1. amorphous InGaZnO4 cooled from the melt at 3 K/ps, Zn atom (bonded to 4 O; 3.68 Å from the defect) at an O vacancy (charge +2; the missing O was bonded to 3 In and 1 Zn; nearest metals In at 2.2 Å, In at 2.3 Å, In at 2.6 Å, Zn at 2.7 Å and Ga at 3.1 Å): LAK on r2SCAN geometries (remark: such values missed their lab check; a learned potential made the glass) nuclear quadrupole coupling constant C_Q of ⁶⁷Zn 17.7 MHz